Computed values

## tetragonal Pt2Ni2GeSi in P4mm
OFR2 results
near-Fermi-level density of states (DOS, window half-width ≈ 0.4 eV): 0.211 states/eV per atom

## hexagonal ScTe (scandium monotelluride) in P6_3/mmc, (11-20)-oriented surface, film 10.2 angstroms in thickness
r2SCAN meta-GGA results
work function: 3.3 eV

## CdZn2S2Te in P3m1, (11-20) surface, 4.1 Å film
SG4 results
electron affinity: 3.3 eV

## HfCu2 in I4/mmm, (110) surface, 6.9 Å film
DFT-LDA results
remark: doubtful: it includes the strain energy of another functional's geometry
surface energy σ: 1.9 J/m2

## rhombohedral BaPdZn2 in R3m, (11-20)-oriented surface, film 6.6 angstroms in thickness
r2SCAN+SOC results
near-Fermi-level density of states (DOS, window half-width ≈ 0.2 eV): 0.538 states/eV per atom

## tetragonal EuHBr (europium hydride bromide) in P4/nmm
PBEsol+SOC results
total magnetic moment per atom: 2.3 μB/atom

## hexagonal Cs3PoSe in P-6, neutral polonium monovacancy (VPo) (site 2 of 2), 30-site supercell, all Δμ = 0 relative to the elemental phases
GGA-PBEsol results
remark: doubtful
E_f: 2.2 eV

## trigonal ZrMoSe3Te in P3m1, antimony dopant on a selenium site (SbSe) (site 2 of 3), 1 of 12 replaced
rVV10 results
near-Fermi-level density of states (DOS, window half-width ≈ 0.4 eV): 0.614 states/eV per atom

## orthorhombic Zr2CrN3 in Immm
HSE06 hybrid DFT results
total magnetic moment per atom: 0.5 μB/atom

## ScPdSn in P-62c, Cd substituting for Pd (10-fold site), 1 in 12
r2SCAN meta-GGA results
remark: doubtful
substitutional energy: 1.5 eV

## tetragonal Ba3Ta2O7 in I4/mmm
HSE06 hybrid DFT results
near-Fermi-level density of states (DOS, window half-width ≈ 0.4 eV): 0.216 states/eV per atom

## Ga4BAs5 in I-4, Bi substituting for As (next to 4 Ga), 1 in 15
GGA-PBEsol results
substitutional energy: 1.2 eV

## Si2C in I41/amd, N substituting for C, 1 in 10
r2SCAN+D3(BJ)-ATM results
near-Fermi-level density of states (DOS, window half-width ≈ 0.4 eV): 0.152 states/eV per atom

## cubic NaMoF6 in Fm-3m, (001)-oriented surface, film 12.5 angstroms in thickness
SCAN+rVV10 results
remark: doubtful: the run may have ended in a false, metastable or unconverged electronic or spin state
calculated band gap: 0.0 eV

## Th2N2Se in P-3m1, Te substituting for Se, 1 in 6
r2SCAN meta-GGA results
a-axis lattice constant: 4.049 Å
c-axis lattice parameter: 7.268 Å
average nearest-neighbor distance at the 12-coordinate dopant site: 3.430 Å
ΔV_atom/V_atom: 1.454 %

## AgZnInTe3 in Cm, (010) surface, 6.7 Å film
vdW-DF3-opt1 results
ionization energy: 5.3 eV

## CsPbAs in R3m, (010) surface, 15.3 Å film
r2SCAN meta-GGA results
ionization energy: 2.9 eV

## Ti5Se4 in I4/m, (101) surface, 6.5 Å film
r2SCAN+D3(BJ)-ATM results
near-Fermi-level density of states (DOS, window half-width ≈ 0.2 eV): 0.986 states/eV per atom

## tetragonal Sr3SiO5 (tristrontium silicate) in P4/ncc, antimony dopant on a silicon site (SbSi), 1 of 4 replaced
r2SCAN meta-GGA results
a-axis lattice constant: 7.009 Å
c-axis lattice parameter: 11.06 Å
average nearest-neighbor distance at the 4-coordinate dopant site: 1.943 Å
ΔV_atom/V_atom: 3.982 %

## cubic Nb6RhAu in Pm-3, palladium dopant on a gold site (PdAu), 1 of 4 replaced
vdW-DF2 results
near-Fermi-level density of states (DOS, window half-width ≈ 0.4 eV): 1.062 states/eV per atom

## tetragonal Cs2VOF5 in I4mm, (100)-oriented surface, film 12.4 angstroms in thickness
GGA-PBEsol results
calculated lowest direct band-gap energy E_dir: 2.736 eV

## Cd4S3Se in Cm
HSE06 hybrid DFT results
calculated band gap: 1.7 eV

## BaMg2PtSi in I4mm, neutral Pt vacancy, 25-atom cell, from the pure elements
r2SCAN+SOC results
remark: doubtful: it includes the strain energy of another functional's geometry
E_f: 2.3 eV

## monoclinic SbTe5 in P2/m, neutral tellurium-on-antimony antisite (TeSb), supercell size: 48 atoms
r2SCAN meta-GGA results
avg. 1NN radial relaxation around the defect (+ outward, − inward): 0.084 Å
maximum host-atom displacement Δr_max: 0.313 Å

## cubic HfAuCu4 in F-43m, neutral copper monovacancy (VCu), supercell size: 24 atoms
r2SCAN meta-GGA results
near-Fermi-level density of states (DOS, window half-width ≈ 0.4 eV): 0.398 states/eV per atom

## monoclinic NaH2I in P2_1/m, two-dimensional structure, 3 ML
rev-vdW-DF2 results
calculated lowest direct band-gap energy E_dir: 4.364 eV

## trigonal RuCo7Ni4 in P3m1, palladium dopant on a nickel site (PdNi) (site 4 of 4), doped with 8.33% palladium
GGA-PBEsol results
near-Fermi-level density of states (DOS, window half-width ≈ 0.4 eV): 1.110 states/eV per atom
spin polarization around the Fermi energy: -47.12 %
net spin magnetic moment per cell: 39.63 μ_B
largest on-site spin moment: 1.686 μ_B

## tetragonal Ir2CoPt in P4mm
PET-OMat-S (machine-learned potential) results
frequency of the lowest Γ-point optical mode (negative values denote imaginary frequencies): 86.79 cm-1

## monoclinic CaV2O6 (calcium metavanadate) in C2/c
HSE06 hybrid DFT results
a-axis lattice constant: 10.59 Å
cell length b: 9.888 Å
c-axis lattice parameter: 5.909 Å
mass per unit volume: 2.712 g cm⁻³
⟨dNN⟩: 1.739 Å
lattice parameter β (conventional cell): 109.6 deg

## orthorhombic Ta2W2MoSi10 in Fmm2
r2SCAN+SOC results
near-Fermi-level density of states (DOS, window half-width ≈ 0.4 eV): 0.206 states/eV per atom

## tetragonal HgGeSb2 in I-42d, (110)-oriented surface, film 4.5 angstroms in thickness
r2SCAN+SOC results
remark: doubtful: it includes the strain energy of another functional's geometry
surface energy σ: 0.4 J/m2

## trigonal Rh2Pd in P-3m1, (0001)-oriented surface, film 6.6 angstroms in thickness
r2SCAN meta-GGA results
calculated band gap: 0.0 eV